Simulation summary

formula	symmetry	theory	cell volume per atom [Å³ per atom]
orthorhombic CoHf3Ge2	Pnma	PET-OMat-S (machine-learned potential)	17.9